With r2SCAN-D4//ωB97X-D3(BJ), we obtain for the electron-induced dipolar dissociation of gaseous HfCl3(NH2) into Cl⁻ and HfCl2(NH2)⁺ (remark: not checked against measurements) a 0 K thermochemical limit for the reaction of 8.81 eV.
Calculations on the gas-phase DEA reaction TeO2(OH) + e⁻ → TeO(OH)⁻ + O with r2SCAN-D4//ωB97X-D3(BJ) (remark: not checked against measurements) yield a 0 K thermochemical limit for the reaction of 1.18 eV.
With r2SCAN-D4//ωB97X-D3(BJ), we obtain for the gas-phase electron-impact dissociative ionization BeBr + e⁻ → Br⁺ + Be + 2e⁻ (remark: not checked against measurements) a 0 K thermochemical limit for the reaction of 15.43 eV.
Calculations on the gas-phase dissociative electron attachment e⁻ + B(tBu)Cl2 → B(tBu)Cl⁻ + Cl with PBE0-D3(BJ)//ωB97X-D3(BJ) (remark: not checked against measurements) yield a 0 K thermochemical limit for the reaction of 4.63 eV.
With r2SCAN-D4//ωB97X-D3(BJ), we obtain for the gas-phase dissociative electron attachment e⁻ + SnF4(PH3) → SnF3(PH3) + F⁻ (remark: not checked against measurements) a 0 K thermochemical limit for the reaction of 1.35 eV.
Calculations on the appearance of Cl⁺ from gaseous ScFCl2 under electron impact (co-products: ScFCl + 2 e⁻) with PBE0-D3(BJ)//ωB97X-D3(BJ) (remark: not checked against measurements) yield a 0 K thermochemical limit for the reaction of 18.14 eV.
Calculations on the appearance of Br⁺ from gaseous SeBr4 under electron impact (co-products: SeBr3 + 2 e⁻) with CCSD(T)//ωB97X-D3(BJ) (remark: not checked against measurements) yield a 0 K thermochemical limit for the reaction of 12.88 eV.
Calculations on the gas-phase ion-pair formation e⁻ + FeO(OH) → FeO⁺ + OH⁻ + e⁻ with B2GP-PLYP-D3(BJ)//ωB97X-D3(BJ) (remark: not checked against measurements; a ground state's spin is unsure) yield a 0 K thermochemical limit for the reaction of 10.57 eV.
With CCSD(T)//ωB97X-D3(BJ), we obtain for the gas-phase dissociative electron attachment e⁻ + InH(OtBu) → In(OtBu) + H⁻ (remark: not checked against measurements) a 0 K thermochemical limit for the reaction of 0.11 eV.
Calculations on the gas-phase dissociative ionization e⁻ + Rh(iPr-amd)(CO)2 → Rh(CO)2 + iPr-amd⁺ (rearranged) + 2 e⁻ (iPr-amd: N,N'-diisopropylacetamidinato) with r2SCAN-D4//ωB97X-D3(BJ) (remark: not checked against measurements) yield a 0 K thermochemical limit for the reaction of 9.66 eV.
With r2SCAN-D4//ωB97X-D3(BJ), we obtain for the loss of Cl⁻ from SnCl(NH2)3 on gas-phase electron attachment to leave neutral Sn(NH2)3 (remark: not checked against measurements) a 0 K thermochemical limit for the reaction of 0.21 eV.
Calculations on the gas-phase dissociative ionization e⁻ + GeH3(NCO) → GeH3⁺ + NCO + 2 e⁻ with B2GP-PLYP-D3(BJ)//ωB97X-D3(BJ) (remark: not checked against measurements) yield a 0 K thermochemical limit for the reaction of 12.21 eV.
With ωB97M-V//ωB97X-D3(BJ), we obtain for the gas-phase ion-pair formation e⁻ + GeH2(thf) → GeH2⁻ + THF⁺ + e⁻ (thf: tetrahydrofuran) (remark: not checked against measurements) a 0 K thermochemical limit for the reaction of 8.96 eV.
With B2GP-PLYP-D3(BJ)//ωB97X-D3(BJ), we obtain for the process MoH2Cl2(g) + e⁻ → MoH2Cl⁺(g, rearranged) + Cl(g) + 2e⁻ (remark: not checked against measurements) a 0 K thermochemical limit for the reaction of 12.02 eV.
With PBE0-D3(BJ)//ωB97X-D3(BJ), we obtain for the gas-phase dissociative electron attachment e⁻ + Ni(CO)(PMe3) → Ni(PMe3)⁻ (as loosely held pieces) + CO (remark: not checked against measurements; the double hybrid and the other functionals disagree) a 0 K thermochemical limit for the reaction of 2.04 eV.
With r2SCAN-D4//ωB97X-D3(BJ), we obtain for the gas-phase dissociative electron attachment e⁻ + TaCl5(SMe2) → TaCl4(SMe2) + Cl⁻ (remark: not checked against measurements) a 0 K thermochemical limit for the reaction of 0.20 eV.
Calculations on the gas-phase ion-pair formation e⁻ + TiMeCl → TiMe⁺ + Cl⁻ + e⁻ with ωB97M-V//ωB97X-D3(BJ) (remark: not checked against measurements) yield a 0 K thermochemical limit for the reaction of 7.65 eV.
With ωB97M-V//ωB97X-D3(BJ), we obtain for the gas-phase dissociative electron attachment e⁻ + Zr(SiH3)(OMe)3 → Zr(OMe)3 + SiH3⁻ (remark: not checked against measurements) a 0 K thermochemical limit for the reaction of 1.24 eV.
With B2GP-PLYP-D3(BJ)//ωB97X-D3(BJ), we obtain for the appearance of Br⁺ from gaseous CCl2Br under electron impact (co-products: CCl2 + 2 e⁻) (remark: not checked against measurements) a 0 K thermochemical limit for the reaction of 13.94 eV.
With ωB97M-V//ωB97X-D3(BJ), we obtain for the gas-phase dissociative electron attachment e⁻ + CoCl2(py) → CoCl(py)⁻ + Cl (py: pyridine) (remark: not checked against measurements; a ground state's spin is unsure; spin-contaminated) a 0 K thermochemical limit for the reaction of 2.80 eV.
With ωB97M-V//ωB97X-D3(BJ), we obtain for the gas-phase dissociative electron attachment e⁻ + GeF2Br2 → GeFBr2⁻ + F (remark: not checked against measurements) a 0 K thermochemical limit for the reaction of 1.16 eV.
With CCSD(T)//ωB97X-D3(BJ), we obtain for the gas-phase dissociative electron attachment e⁻ + SnMe3(SiH3) → SnMe3⁻ + SiH3 (remark: not checked against measurements) a 0 K thermochemical limit for the reaction of 1.26 eV.
With ωB97M-V//ωB97X-D3(BJ), we obtain for the gas-phase dissociative electron attachment e⁻ + MoF5(SMe) → MoF5 + SMe⁻ (remark: not checked against measurements; far from the other functionals) a 0 K thermochemical limit for the reaction of -0.72 eV.
Calculations on the CoCl(CO)2⁻ + CO⁺ ion-pair channel of gas-phase CoCl(CO)3 under electron impact with ωB97M-V//ωB97X-D3(BJ) (remark: not checked against measurements; a ground state's spin is unsure; spin-contaminated) yield a 0 K thermochemical limit for the reaction of 13.49 eV.